{"compound": "hexagonal BaZnBe2O4", "space_group": "P-62c", "method": "r²SCAN shifted to the HSE06 gap", "onset of direct absorption at 1 per μm [eV]": 4.79, "theoretical onset above band gap [eV]": 0.41, "onset of direct absorption at 10 per μm [eV]": 5.33, "direct absorption at 589 nm [per μm]": 0.00, "efficiency of an ideal solar cell 0.5 μm thick by direct absorption [%]": 0.0}
{"compound": "monoclinic NH4YbP2O7", "space_group": "P21/c", "method": "r²SCAN shifted to the HSE06 gap", "onset of direct absorption at 1 per μm [eV]": 4.96, "theoretical onset above band gap [eV]": 0.01, "onset of direct absorption at 10 per μm [eV]": 11.26, "direct absorption at 589 nm [per μm]": 0.00, "efficiency of an ideal solar cell 0.5 μm thick by direct absorption [%]": 0.0}
{"compound": "Sr3CaS4", "space_group": "Cmmm", "method": "r²SCAN+rVV10 shifted to the HSE06 gap", "onset of direct absorption at 1 per μm [eV]": 3.93, "theoretical onset above band gap [eV]": 0.52, "onset of direct absorption at 10 per μm [eV]": 4.11, "direct absorption at 589 nm [per μm]": 0.00, "efficiency of an ideal solar cell 0.5 μm thick by direct absorption [%]": 0.1}
{"compound": "orthorhombic ZnMn11O16", "space_group": "C222", "method": "r²SCAN+U shifted to the HSE06 gap", "onset of direct absorption at 1 per μm [eV]": 2.80, "theoretical onset above band gap [eV]": 0.06, "onset of direct absorption at 10 per μm [eV]": 3.48, "direct absorption at 589 nm [per μm]": 0.00, "efficiency of an ideal solar cell 0.5 μm thick by direct absorption [%]": 6.9}